DFT results

According to DFT-PBEsol, N_i at the fcc Cu asymmetric Σ75 (3 4̄ 0)/(2 1̄1 10) GB (52.2° misorientation) (ML-potential energy ranking 1 of 90 (1 = lowest energy), solute loading 1.04 atoms per nm²) (remark: not checked against measurements) has a segregation energy relative to the most stable bulk Cu site (negative = bound) of -0.83 eV.